First-principles data

Formula; Symmetry; Functional; ħω_p [eV]; RMS Fermi velocity [×10⁵ m/s]; ρλ [×10⁻¹⁶ Ω m²]; Minimum plasma frequency [eV]; Largest principal plasma frequency [eV]; Resistivity scaling figure of merit ρλ for the best axis [×10⁻¹⁶ Ω m²]
MgPtCu2; I-4m2; r2SCAN; 6.85; 9.96; 10.6; 6.22; 7.96; 7.75